Simulation summary

cubic CoN in F$\bar{4}$3m, No. 216, pressure: 3 GPa by PBEsol+DMFT -> largest persistent d-electron local moment in the paramagnet 0.277 μ_B, largest equal-time local magnetic moment of any d shell 1.631 μ_B, QP mass enhancement 1.439